Calculated properties

With PBE+U, we obtain for cubic MgEu4Rh in F-43m a magnetic moment per atom of 4.8 μ_B/atom.

Calculations on monoclinic AlInGa2Zn2O8 in Pm (-1.5% [100] uniaxial strain) with PBEsol yield an atomic volume of 11 Å^3/atom.

Calculations on rhombohedral Mg2Be2TeSe3 in R3m with PBEsol yield a Debye temperature ΘD from the average sound velocity of 280.9 K.

With PBEsol, we obtain for rhombohedral Sc2BiAlO6 in R3 (remark: doubtful: it includes the strain energy of another functional's geometry) a formation energy of -2.9 eV atom⁻¹.

Calculations on rhombohedral Sn5As3 in R3m with PET-OMAD-S (machine-learned potential) yield an atomic volume of 24 Å^3/atom.

Calculations on trigonal GaAl5Sb3As3 in P3m1 with r2SCAN (remark: doubtful: the gap is so narrow that the bands may be inverted) yield an electron band mass of 0.09 m₀.

With PET-MAD-S 1.6 (machine-learned potential), we obtain for Nb2AlC MAX phase (pressure: 3 GPa) an atomic volume of 14 Å^3/atom.

Calculations on cubic NbMnCoAl in F-43m (-1.5% isotropic strain within the (001) plane) with r2SCAN yield an atomic volume of 13 Å^3/atom.

Calculations on La2NiS4 in I4/mmm with r2SCAN yield a calculated bandgap of 0.0 eV.

Calculations on tetragonal LiCu4PSb2 in P4/mmm with PET-MAD-S 1.6 (machine-learned potential) yield a wavenumber of the lowest-lying optical phonon at the Brillouin zone centre (negative if imaginary) of -101.0 1/cm.

Calculations on tetragonal CoNi3 in P4/mmm with rSCAN yield a N(E) within ~0.2 eV of EF of 0.894 states/eV per atom, a mean Fermi speed of 3.054 10⁵ m/s, a spin polarization ratio near the Fermi energy of -69.56 % and a largest atomic spin magnetic moment of 1.993 Bohr magnetons. Experiment gives CoNi3 (Fm-3m) an ordered moment of 1.9 μB (for Co, neutron diffraction).

With PBEsol, we obtain for cubic BST50 in Fm-3m ((111)-plane biaxial strain: +1.5%, cell clamped out of plane) an E_strain of 6.789 meV per atom and a mean in-plane normal stress in the tension-positive convention of 6.217 GPa.

Calculations on monoclinic Sn2GeSiO8 in Pm (+0.75% isotropic strain within the (001) plane) with SevenNet-0+D3(BJ) (machine-learned potential) yield an atomic volume of 11 Å^3/atom.

With MACE-MPA-0 (machine-learned potential), we obtain for tetragonal LaNi2Sn2 in I4/mmm an atomic volume of 21 Å^3/atom.

Calculations on orthorhombic PtGe4 in Ccce with PET-MAD-S 1.6 (machine-learned potential) (remark: without LO-TO splitting) yield a highest optical phonon frequency at Γ of 212 1/cm.

With r2SCAN+rVV10, we obtain for PdMnSi in P-62m a N(E) within ~0.2 eV of EF of 0.517 states/eV per atom, a spin polarization ratio near the Fermi energy of -58.81 % and a largest atomic spin magnetic moment of 3.030 Bohr magnetons.